| formula | method | remark | reaction energy with each species adsorbed separately [eV] |
|---|---|---|---|
| splitting of an adsorbed CN species into atomic C and atomic N, both adsorbed on Cu(111) | RPBE//rev-vdW-DF2 | not checked against measurements | 3.64 |